DFT results

1. nickel monosilicide [Pnma], Pt impurity, rich limits from the elemental reference phases or the onset of spontaneous vacancy formation, neglecting secondary compound phases: RPBE on r2SCAN geometries (remark: not checked against measurements) equilibrium activation energy for diffusion by the interstitial mechanism, relative to its most stable site (Ni-rich limit) 3.24 eV, equilibrium activation energy for diffusion by the interstitial mechanism, relative to its most stable site (Si-rich limit) 4.16 eV